[LAK on r2SCAN geometries] amorphous indium-zinc oxide (2:1 In:Zn), O atom (bonded to 3 In; 3.38 Å from the defect) at an O vacancy (charge 0; the missing O was bonded to 4 In; nearest metals In at 1.4 Å, In at 2.0 Å, In at 2.4 Å, In at 2.8 Å and Zn at 3.7 Å) (remark: such values missed their lab check; a learned potential made the glass): C_Q(¹⁷O) = 4.55 MHz